Calculated properties

DFT-r2SCAN run on Rb2K3TlCd2Ga2Se8 (#4) finished: shear modulus = 9 GPa, Young's modulus = 24 GPa
DFT-r2SCAN run on Zn4Si10O23F2 (#5) finished: shear modulus = 27 GPa, Young's modulus = 67 GPa
DFT-r2SCAN run on YSc2N3 (#164) finished: shear modulus = 147 GPa, Young's modulus = 353 GPa
DFT-r2SCAN run on GdAgO3 (#57) finished: shear modulus = 54 GPa, Young's modulus = 141 GPa
r2SCAN+rVV10 run on NbNOF6 (#2) finished: shear modulus = 12 GPa, Young's modulus = 32 GPa
r2SCAN+rVV10 run on YGaSe3 (#160) finished: shear modulus = 23 GPa, Young's modulus = 58 GPa
DFT-r2SCAN run on Cu2Ge2AsP3 (Pmn21) finished: shear modulus = 37 GPa, Young's modulus = 97 GPa
r2SCAN+rVV10 run on KNbTe2 (#157) finished: shear modulus = 26 GPa, Young's modulus = 65 GPa
r2SCAN+U run on manganochromite (manganese chromite) finished: shear modulus = 71 GPa, Young's modulus = 189 GPa
DFT-r2SCAN run on Ti3Pd2CdO (Fd-3m) finished: shear modulus = 51 GPa, Young's modulus = 139 GPa
DFT-r2SCAN run on WMoTe4 (#8) finished: shear modulus = 19 GPa, Young's modulus = 46 GPa
DFT-r2SCAN run on Ni4Ga3Ge (#229) finished: shear modulus = 43 GPa, Young's modulus = 119 GPa